First-principles data

harmonic transition-state theory on RPBE//rev-vdW-DF2 gives Al(CH₃CH(CH₂)CH₃)2(Me-amd)* → Al(CH₃CH(CH₂)CH₃)(Me-amd)* + CH₃CH(CH₂)CH₃* on the Al/Co-terminated CoAl(110) surface (Me-amd: N,N'-dimethylacetamidinate) (remark: the program warned about an electronic state; the saddle has no imaginary mode on a rigid slab; the reactant is unbound in this method, so this means little) a log10 of the forward rate constant in s⁻¹ at 200 °C of 6.2, a log10 of the forward rate constant in s⁻¹ at 300 °C of 7.2 and a log10 of the forward rate constant in s⁻¹ at 400 °C of 8.0.
ωB97M-V//ωB97X-D3(BJ) predicts that the gas-phase EI fragmentation pathway GeFCl + e⁻ → GeCl + F⁺ + 2e⁻ (remark: not checked against measurements) has an Eth (thermochemical, 0 K) of 22.86 eV.
transition-state theory on HSE06-D3(BJ)//r²SCAN+rVV10 gives the reaction Ru(dmbd)(CO)2* + H2 → RuH(CO)2(dmbd·H)* on amorphous Si3N4 with 4.3 NH2 and 4.3 NH per nm², carrying the product of Ru(dmbd)(CO)3 → Ru(dmbd)(CO)2* + CO (1.16 nm² cell, gas at 10 Pa) (remark: not checked against measurements; a higher saddle may lie on the way; its edge-sharing tetrahedra may be unusually reactive; one patch of a glass that a learned potential made; the slab has a lower form) a log10 of the rate constant from the adsorbed state in s⁻¹ at 250 °C of 2.8.
ωB97M-V//ωB97X-D3(BJ) gives the gas-phase dissociative ionization e⁻ + Hf(CF3)(OMe)3 → Hf(CF3)(OMe)2⁺ (rearranged) + OCH3 + 2 e⁻ (remark: not checked against measurements) an Eth (thermochemical, 0 K) of 10.19 eV.
DFT (r2SCAN) predicts that the bcc Nb Σ13(320)[001] symmetric tilt GB (remark: not checked against measurements) has a work of separation, W_sep of 3.75 J/m².
r²SCAN + defect scattering theory predicts that P on Al's site in NiAl (Pm-3m) (remark: not checked against measurements) has a dilute-limit defect resistivity per at.% of 2.78 μΩ cm per at.%.
r²SCAN on r²SCAN+rVV10 geometries gives one N2 molecule in organosilicate glass (SiCOH) with one methyl group to three Si (modelled as Si30C10O55H30) (remark: not checked against measurements; the glass is a bond-switching model; in some cells what the saddle joins is unconfirmed, or the top is approximate, as no saddle converged, or the barrier is only a lower bound for its path) a median activation energy of permeability for 5 model cells (peak of the lowest-barrier path across the glass, gas-phase reference) of 0.63 eV.
r²SCAN ΔSCF on r²SCAN+rVV10 geometries predicts that an N atom (in H8NSi3; bonded to 3 Si) of reacted trisilylamine (split into H8NSi3 (on O) and H (on Ga)) on non-crystalline InGaZnO₄ carrying 6.9 OH per nm² of surface (0.86 nm⁻² coverage) (remark: its lab check passed, but had no case like this; one small patch, and a learned potential made the glass; the surface is metastable, as it has a lower form; other products may be lower) has a N 1s binding energy (referenced to the vacuum level of the adsorbate-free surface, calibrated to one measured line) of 402.65 eV.